First-principles data

Compound, Space group, System, Functional, Frequency below which heat is carried (50%) [cm-1], Frequency below which heat is carried (90%) [cm-1]
ordered inverse spinel magnesium orthotitanate, -, at 600 K, DFT-r2SCAN, 80, 158
ZnGaON, Pca21, at 300 K, DFT-r2SCAN, 67, 175
Sr2CuO2Cl, R-3m, at 300 K, DFT-r2SCAN, 64, 143
MnMo2O8, P-1, at 600 K, r2SCAN+U+rVV10, 60, 264
YScS3, Pnma, at 600 K, DFT-r2SCAN, 61, 248
BiIn2Te4, P4/nnc, at 600 K, r2SCAN+rVV10, 21, 73
Mg2VN3, Cmc21, at 300 K, DFT-r2SCAN, 110, 263
CaNi(CO3)2, R-3, at 300 K, r2SCAN+U, 79, 198
Ca2MgRuO6, P21/c, at 300 K, DFT-r2SCAN, 84, 194
Cu2GaAlO4, P-3m1, at 300 K, DFT-r2SCAN, 72, 289
Rb2ThF6, P-62m, at 300 K, DFT-r2SCAN, 48, 211
Sr4CaS5, I4/mmm, at 600 K, r2SCAN+rVV10, 61, 126